Computed values

1. TiSnSe4 (space group P21/m), indium on the tin site (In_{Sn}), 16.7% In substitution: PBE+D3(BJ) DOS near E_F (about ±0.4 eV) 0.307 states/eV per atom
2. CaCu2Si2 (space group I4/mmm), germanium on the silicon site (Ge_{Si}), 25% Ge substitution: MS2 DOS near E_F (about ±0.4 eV) 0.306 states/eV per atom
3. Cr2Mo2FeCoB4 (space group P2/m): PBEsol DOS near E_F (about ±0.4 eV) 0.808 states/eV per atom, near-E_F spin polarization -5.30 %, maximum site-projected spin moment 1.652 Bohr magnetons
4. ordered Sn0.1Ge0.7Si0.2 (space group Cm), boron on the germanium site (B_{Ge}) (site 4 of 7), substitution level 1/21: PBEsol DOS near E_F (about ±0.4 eV) 0.102 states/eV per atom
5. Nb2CN (space group P-3m1), (0001) biaxial strain, ε_∥ = +2%: PBEsol DOS near E_F (about ±0.4 eV) 0.426 states/eV per atom
6. InMnH3 (space group R3m): PBE DOS near E_F (about ±0.4 eV) 0.300 states/eV per atom, near-E_F spin polarization -8.01 %, maximum site-projected spin moment 1.103 Bohr magnetons
7. 1T-titanium(IV) selenide, neutral vacant selenium site (Va_{Se}), 27-atom supercell at -3.6% (0001) epitaxial strain: rev-vdW-DF2 DOS near E_F (about ±0.4 eV) 0.443 states/eV per atom
8. ordered Ba0.5SrCa1.5Hg2 (space group Pm): PBEsol DOS near E_F (about ±0.4 eV) 0.886 states/eV per atom, mixing energy relative to Sr3Ca3Hg4 and Ba3Ca3Hg4 in the Amm2 structure 1.860 meV atom⁻¹